{"formula": "gaseous NiMe2(cod)⁺", "case": "doublet, rearranged, cation of: (1,5-cyclooctadiene)dimethylnickel", "xc": "ωB97X-D3(BJ)", "minimum internuclear distance r_min(Ni–C) [Å]": 2.133}